DFT results

- AuSe (Fm-3m, No. 225): LDA N(E) within ~0.2 eV of EF 0.471 states/eV per atom